Simulation summary

According to rev-vdW-DF2, the reaction Al(CH3)* → Al* + CH3* on Al-terminated Al3Ta(110) precovered with 9.3 C per nm² (simulation cell of 1.4 nm² in the surface plane) (remark: the layer has a lower arrangement that the search missed; the surface itself rearranges; counts from the reactant's rearranged layer; the top may be too high, as its layer is in a higher form than the reactant's; the search may have missed a lower arrangement of the layer; may include a further rebuilding of the surface) has a Al-C distance in the transition state (breaking bond) of 2.56 Å, a magnitude of the transition state's imaginary frequency (rigid slab) of 66 cm-1 and a zero-point correction to the forward barrier of -0.02 eV.
At the ωB97X-D3(BJ) level, the gas-phase silylation TaH3Cp2 + SiH4 → TaH3(SiH3)Cp + CpH shows an activation entropy at 298 K and 1 bar (from separated reactants, singlet path) of -149.6 J/(mol K) and a zero-point contribution to the activation enthalpy (from separated reactants, singlet path) of 10.7 kJ/mol.